Computed values

Formula & Case & Method & Remark & ΔETS relative to the clean surface (gas-phase reference for both) [eV] \\
\hline
the reaction N2H4* → 2 NH2* on Ru(0001) precovered with 2.5 acac per nm² & 1.59 nm² cell, acac: acetylacetonate & RPBE//rev-vdW-DF2 & the clean surface's cell may differ in width & 0.09 \\